First-principles data

H-covered Si(110), neutral Al atom on Si's site, 1.25 nm² cell by RPBE//r²SCAN+rVV10 (remark: r2SCAN+rVV10 missed its lab check) => segregation energy from the sixth atomic layer to the top atomic layer (negative if favourable) 0.25 eV, segregation energy from the sixth atomic layer to the second atomic layer (negative if favourable) 0.05 eV, segregation energy from the sixth atomic layer to the third atomic layer (negative if favourable) 0.02 eV, segregation energy from the sixth atomic layer to the fourth atomic layer (negative if favourable) 0.00 eV, segregation energy from the sixth atomic layer to the top atomic layer, with that site's H gone to the gas as ½ H2 (negative if favourable) -0.08 eV
(110) face of germanium capped with chlorine atoms, neutral C atom on Ge's site, slab model with a 1.36 nm² lateral cell by rev-vdW-DF2//r²SCAN+rVV10 (remark: r2SCAN+rVV10 missed its lab check; includes the strain of a crowded layer) => E_seg (layer 6 → top layer), negative if favorable -0.54 eV, E(layer 2) − E(layer 6) -0.60 eV, segregation energy from the sixth atomic layer to the third atomic layer, negative if favourable -0.21 eV, layer-6-to-layer-4 segregation energy, negative values favour segregation -0.10 eV
bare GaN(10-10) surface, neutral Y atom on Ga's site, slab model with a 1.32 nm² lateral cell by RPBE//r²SCAN+rVV10 (remark: r2SCAN+rVV10 missed its lab check) => E_seg (layer 6 → top layer), negative if favorable -1.52 eV, E(layer 2) − E(layer 6) -0.25 eV, segregation energy from the sixth atomic layer to the third atomic layer, negative if favourable -0.37 eV, layer-6-to-layer-4 segregation energy, negative values favour segregation -0.03 eV
bare GaN(10-10) surface, neutral Be atom on Ga's site, slab model with a 1.32 nm² lateral cell by rev-vdW-DF2//r²SCAN+rVV10 (remark: r2SCAN+rVV10 missed its lab check; a carrier lies partly on the slab's underside; may include the trapping of the dopant's carrier) => E_seg (layer 6 → top layer), negative if favorable -1.20 eV, E(layer 2) − E(layer 6) -0.19 eV, segregation energy from the sixth atomic layer to the third atomic layer, negative if favourable -0.29 eV, layer-6-to-layer-4 segregation energy, negative values favour segregation -0.03 eV
(110) face of silicon capped with chlorine atoms, neutral As atom on Si's site, slab model with a 1.25 nm² lateral cell by HSE06-D3(BJ)//r²SCAN+rVV10 (remark: r2SCAN+rVV10 missed its lab check; includes the strain of a crowded layer; its electronic state is in doubt) => E_seg (layer 6 → top layer), negative if favorable 0.47 eV, E(layer 2) − E(layer 6) 0.09 eV, segregation energy from the sixth atomic layer to the third atomic layer, negative if favourable 0.06 eV, layer-6-to-layer-4 segregation energy, negative values favour segregation 0.00 eV, segregation energy from the sixth atomic layer to the top atomic layer, with that site's Cl gone to the gas as ½ Cl2 (negative if favourable) 0.21 eV
bare AlN(10-10) surface, neutral Mg atom on Al's site, slab model with a 1.23 nm² lateral cell by rev-vdW-DF2//r²SCAN+rVV10 (remark: r2SCAN+rVV10 missed its lab check; a carrier lies partly on the slab's underside; may include the trapping of the dopant's carrier) => E_seg (layer 6 → top layer), negative if favorable -1.42 eV, E(layer 2) − E(layer 6) 0.15 eV, segregation energy from the sixth atomic layer to the third atomic layer, negative if favourable -0.28 eV, layer-6-to-layer-4 segregation energy, negative values favour segregation -0.09 eV
clean GaN(10-10), neutral In atom on Ga's site, 1.32 nm² cell by r²SCAN+rVV10 (remark: this method missed its lab check) => E_seg (layer 6 → top layer), negative if favorable -0.28 eV, E(layer 2) − E(layer 6) 0.03 eV, segregation energy from the sixth atomic layer to the third atomic layer, negative if favourable -0.13 eV, layer-6-to-layer-4 segregation energy, negative values favour segregation -0.01 eV
clean GaN(10-10), neutral Zn atom on Ga's site, 1.32 nm² cell by HSE06-D3(BJ)//r²SCAN+rVV10 (remark: r2SCAN+rVV10 missed its lab check; a carrier lies partly on the slab's underside) => E_seg (layer 6 → top layer), negative if favorable -1.56 eV, E(layer 2) − E(layer 6) -0.18 eV, segregation energy from the sixth atomic layer to the third atomic layer, negative if favourable -0.47 eV, layer-6-to-layer-4 segregation energy, negative values favour segregation -0.25 eV
bare GaAs(110) surface, neutral Al atom on Ga's site, slab model with a 1.35 nm² lateral cell by RPBE//r²SCAN+rVV10 (remark: r2SCAN+rVV10 missed its lab check) => E_seg (layer 6 → top layer), negative if favorable 0.25 eV, E(layer 2) − E(layer 6) -0.02 eV, segregation energy from the sixth atomic layer to the third atomic layer, negative if favourable 0.00 eV, layer-6-to-layer-4 segregation energy, negative values favour segregation 0.00 eV
bare GaN(10-10) surface, neutral Al atom on Ga's site, slab model with a 1.32 nm² lateral cell by HSE06-D3(BJ)//r²SCAN+rVV10 (remark: r2SCAN+rVV10 missed its lab check) => E_seg (layer 6 → top layer), negative if favorable 0.37 eV, E(layer 2) − E(layer 6) -0.09 eV, segregation energy from the sixth atomic layer to the third atomic layer, negative if favourable 0.04 eV, layer-6-to-layer-4 segregation energy, negative values favour segregation 0.00 eV
clean GaN(10-10), strained by −3.0% in its plane, neutral C atom on N's site, 1.24 nm² cell by rev-vdW-DF2//r²SCAN+rVV10 (remark: r2SCAN+rVV10 missed its lab check) => E_seg (layer 6 → top layer), negative if favorable -0.34 eV, E(layer 2) − E(layer 6) -0.46 eV, segregation energy from the sixth atomic layer to the third atomic layer, negative if favourable -0.02 eV, layer-6-to-layer-4 segregation energy, negative values favour segregation -0.09 eV
clean InP(001)-2×4 with mixed dimers, neutral Ge atom on In's site, 2.77 nm² cell by HSE06-D3(BJ)//r²SCAN+rVV10 (remark: r2SCAN+rVV10 missed its lab check) => E_seg (layer 6 → top layer), negative if favorable -0.72 eV, segregation energy from the sixth atomic layer to the second atomic layer (a fourfold site next to one cation) (negative if favourable) -0.62 eV, segregation energy from the sixth atomic layer to the second atomic layer (a fourfold site next to two cations) (negative if favourable) -0.83 eV, segregation energy from the sixth atomic layer to the second atomic layer (a threefold site next to one cation) (negative if favourable) -0.68 eV, layer-6-to-layer-4 segregation energy, negative values favour segregation -0.43 eV
bare AlN(10-10) surface, neutral In atom on Al's site, slab model with a 1.23 nm² lateral cell by r²SCAN+rVV10 (remark: this method missed its lab check) => E_seg (layer 6 → top layer), negative if favorable -0.73 eV, E(layer 2) − E(layer 6) 0.06 eV, segregation energy from the sixth atomic layer to the third atomic layer, negative if favourable -0.18 eV, layer-6-to-layer-4 segregation energy, negative values favour segregation -0.02 eV
bare AlN(10-10) surface, neutral Sc atom on Al's site, slab model with a 1.23 nm² lateral cell by RPBE//r²SCAN+rVV10 (remark: r2SCAN+rVV10 missed its lab check) => E_seg (layer 6 → top layer), negative if favorable -1.16 eV, E(layer 2) − E(layer 6) -0.15 eV, segregation energy from the sixth atomic layer to the third atomic layer, negative if favourable -0.18 eV, layer-6-to-layer-4 segregation energy, negative values favour segregation -0.01 eV
clean InN(10-10), neutral Si atom on In's site, 1.61 nm² cell by rev-vdW-DF2//r²SCAN+rVV10 (remark: r2SCAN+rVV10 missed its lab check) => E_seg (layer 6 → top layer), negative if favorable -0.03 eV, E(layer 2) − E(layer 6) -0.87 eV, segregation energy from the sixth atomic layer to the third atomic layer, negative if favourable 0.00 eV, layer-6-to-layer-4 segregation energy, negative values favour segregation -0.15 eV
(110) face of germanium capped with hydrogen atoms, neutral Si atom on Ge's site, slab model with a 1.36 nm² lateral cell by RPBE//r²SCAN+rVV10 (remark: r2SCAN+rVV10 missed its lab check) => E_seg (layer 6 → top layer), negative if favorable -0.15 eV, E(layer 2) − E(layer 6) -0.01 eV, segregation energy from the sixth atomic layer to the third atomic layer, negative if favourable -0.01 eV, layer-6-to-layer-4 segregation energy, negative values favour segregation 0.00 eV
H-covered Si(110), neutral Te atom on Si's site, 1.25 nm² cell by rev-vdW-DF2//r²SCAN+rVV10 (remark: r2SCAN+rVV10 missed its lab check) => E_seg (layer 6 → top layer), negative if favorable 0.96 eV, segregation energy from the sixth atomic layer to the third atomic layer, negative if favourable 0.05 eV, layer-6-to-layer-4 segregation energy, negative values favour segregation -0.02 eV, segregation energy from the sixth atomic layer to the top atomic layer, with that site's H gone to the gas as ½ H2 (negative if favourable) -1.24 eV
bare GaN(10-10) surface, neutral Mg atom on Ga's site, slab model with a 1.32 nm² lateral cell by r²SCAN+rVV10 (remark: this method missed its lab check; a carrier lies partly on the slab's underside; may include the trapping of the dopant's carrier) => E_seg (layer 6 → top layer), negative if favorable -1.19 eV, E(layer 2) − E(layer 6) 0.03 eV, segregation energy from the sixth atomic layer to the third atomic layer, negative if favourable -0.38 eV, layer-6-to-layer-4 segregation energy, negative values favour segregation -0.08 eV
bare GaN(10-10) with an in-plane strain of +3.0%, neutral O atom on N's site, slab model with a 1.40 nm² lateral cell by r²SCAN+rVV10 (remark: this method missed its lab check; may include the trapping of the dopant's carrier) => E_seg (layer 6 → top layer), negative if favorable -1.53 eV, E(layer 2) − E(layer 6) -0.32 eV, segregation energy from the sixth atomic layer to the third atomic layer, negative if favourable -0.52 eV
(110) face of silicon capped with chlorine atoms, neutral P atom on Si's site, slab model with a 1.25 nm² lateral cell by rev-vdW-DF2//r²SCAN+rVV10 (remark: r2SCAN+rVV10 missed its lab check; includes the strain of a crowded layer) => E_seg (layer 6 → top layer), negative if favorable 0.27 eV, E(layer 2) − E(layer 6) -0.10 eV, segregation energy from the sixth atomic layer to the third atomic layer, negative if favourable -0.01 eV, layer-6-to-layer-4 segregation energy, negative values favour segregation -0.04 eV, segregation energy from the sixth atomic layer to the top atomic layer, with that site's Cl gone to the gas as ½ Cl2 (negative if favourable) 0.14 eV